Simulation summary

| crystal | space group | theory | energy of formation [eV/atom] |
|---|---|---|---|
| La2Y2O | P4/mmm | r2SCAN+D3(BJ) | -1.3 |
| Lu6TeS12 | R-3 | PBEsol | -1.6 |
| BaErB2O6 | R-3, rhombohedral | SevenNet-0 (machine-learned potential) | -2.8 |
| InGaAl2B2Sb6 | Cm, monoclinic | PBEsol | 0.2 |
| PbZn3Te2Se2 | Cmm2 | r2SCAN | -0.5 |
| Co3RhFe2Ga2 | Fmmm | r2SCAN+rVV10 | -0.3 |
| CoNiCuAl3 | P3m1, trigonal | PBEsol | -0.5 |
| WSi5C6 | P3m1, trigonal | r2SCAN | -0.1 |